HSE06 run on ZnGaInO4 (space group P2/m), Li substituting for Zn next to an O-site vacancy, Ga and Zn ordered in rows, charge 0, spin 1/2, on the O site with 3 In and 1 Zn at a mean 2.12 Å, about Cs symmetry, nucleus: In with 5 O at 2.13 to 2.21 Å, 3.38 Å from the atom with the most spin, mean of 2 alike (remark: this charge is never the stable one; the isotropic part lacks core polarization) finished: principal ¹¹⁵In hyperfine coupling constant of smallest magnitude = 946 MHz, ¹¹⁵In A-tensor principal component (middle in magnitude) = 948 MHz, largest-magnitude principal value of the ¹¹⁵In hyperfine tensor = 1032 MHz
HSE06 run on bixbyite In2O3 (space group Ia-3), Cu substituting for In, charge -1, spin 1/2, on the In site with 6 O at a mean 2.19 Å, about C2 symmetry, nucleus: In with 6 O at 2.15 to 2.23 Å, 3.29 Å from the atom with the most spin, mean of 2 alike (remark: the isotropic part lacks core polarization) finished: principal ¹¹⁵In hyperfine coupling constant of smallest magnitude = -26.9 MHz, ¹¹⁵In A-tensor principal component (middle in magnitude) = -28.2 MHz, largest-magnitude principal value of the ¹¹⁵In hyperfine tensor = -28.5 MHz